Calculated properties

When Zn<sub>3</sub>Te<sub>2</sub>Se (space group Cc) is calculated with r²SCAN+rVV10 and r²SCAN, the polaron mass for holes is 0.52 mₑ.
When a neutral Si vacancy (V<sub>Si</sub>) in CaNi<sub>2</sub>Si (space group P6<sub>3</sub>/mmc) (Si-rich conditions) is calculated with r2SCAN (remark: ends as Ni on Si's site, 4.6 Å from a vacancy of Ni), the total magnetic moment change ΔM is 0.0 μB.
When BiFe<sub>2</sub>GaO<sub>6</sub> (space group C2/c) is calculated with r2SCAN, the magnetic transition temperature from mean-field theory (MFT) is 704 K, the paramagnetic Curie–Weiss temperature is -703 K, the spin-wave bandwidth is 78 meV, the maximum spin wave speed c<sub>max</sub> is 35 km/s and the minimum magnon velocity v<sub>min</sub> is 6.6 km/s.
We ran r2SCAN on Na<sub>2</sub>ZnGe<sub>2</sub>S<sub>6</sub> (space group Cc) and found that its 1D u<sub>rms</sub>(Na) at 298 K is 0.199 Å, its 1D u<sub>rms</sub>(Zn) at 298 K is 0.129 Å, its 1D u<sub>rms</sub>(Ge) at 298 K is 0.110 Å and its 1D u<sub>rms</sub>(S) at 298 K is 0.131 Å.
We ran r²SCAN+U on a random alloy of NiMgV<sub>2</sub>O<sub>7</sub> (space group P2<sub>1</sub>/c) and found that its alloy mixing energy E<sub>mix</sub> is 0.0 meV per atom, its enthalpic interaction parameter is 0.001 eV per shared site and its net spin magnetization is 0.00 μB per atom.
When Cu2Cr3HfSe8 (space group R-3m) is calculated with r²SCAN + spin-orbit coupling, the Cr orbital magnetic moment (spin quantization axis along c) is -0.001 μB and the orbital magnetic moment of chromium with spins along the a axis is -0.004 μB.
When TaCoIrPt (space group Pmmm) is calculated with r2SCAN, the zz component of the Pt electric-field-gradient tensor in its principal axis system is -8.76 ×10²¹ V/m² and the quadrupole asymmetry parameter for platinum is 0.80.
We ran r²SCAN with HSE06 band edges on La on Ca's site in CaTa2O(P4O13)(P2O7) (space group C2/m) (in the growth that favours it most) (remark: further charges may be stable) and found that its formation energy at the VBM for charge state 0 is 0.83 eV.
We ran r²SCAN + spin-orbit coupling on La2FeAuN (space group P4/mmm) and found that its MAE per unit volume is 0.054 MJ/m³ and its magnetocrystalline anisotropy energy is 0.036 meV per magnetic atom.
When Ga4SnSb2Se (space group I-42m) is calculated with r²SCAN+rVV10 and r²SCAN, the polaron mass for holes is 0.19 mₑ.
We ran r²SCAN shifted to the HSE06 gap on InGeIrO6 (space group P-31c) and found that its calculated absorption threshold measured from the band-gap energy is 0.12 eV, its direct absorption edge (α = 10 μm⁻¹) is 1.08 eV and its ideal PCE at 0.5 μm absorber thickness (direct transitions only) is 27.3 %.
We ran r²SCAN shifted to the HSE06 gap on Na2Cr2PuS6 (space group C2/m) and found that its direct absorption edge (α = 10 μm⁻¹) is 3.29 eV.